crystal & space group & case & functional & remark & result \\
\hline
AsGa$_5$P$_4$ & R3m, No. 160 & - & DFT-PBEsol & - & lattice constant a 3.876 Å; lattice constant c 47.47 Å; density 4.414 g/cm³; mean distance to the nearest neighbour 2.361 Å \\
AlGa$_4$In$_2$ScSe$_{12}$ & P1, No. 1 & (010) biaxial strain, ε = -1.5% & DFT-PBEsol & - & mean electron effective mass 0.17 m_e \\
Ru$_{11}$Ta & R32, No. 155 & - & PET-MAD-S 1.6 (machine-learned potential) & - & volume 13.9 Å³/atom \\
Hg$_5$S$_4$Te & I-4m2, No. 119 & +3% biaxial strain parallel to (100), zero out-of-plane strain & Stillinger-Weber (force field) & - & energy relative to the unstrained cell 19.49 meV/atom; mean in-plane stress, positive in tension 3.703 GPa \\
WGeSi & I4mm & - & LAK & doubtful: it includes the strain energy of another functional's geometry & formation energy 0.04 eV/atom \\
MoN$_5$Zr$_4$ & Immm, No. 71 & - & SevenNet-0 (machine-learned potential) & - & formation energy -1.36 eV/atom \\
Ag$_5$CuGaSn & Pmm2, No. 25 & - & PET-OMat-S (machine-learned potential) & - & shear modulus (Hill average) 15.81 GPa; Young's modulus (Hill average) 44.48 GPa \\
AlGaO$_3$ & R3c, No. 161 & under uniaxial strain of +0.5% in the [0001] direction & DFT-PBEsol & - & volume 9.2 Å³/atom \\